DFT results

Within r2SCAN meta-GGA, rhombohedral Be2(BO3)F [No. 167] is found to have a formation energy of -3.0 eV/atom.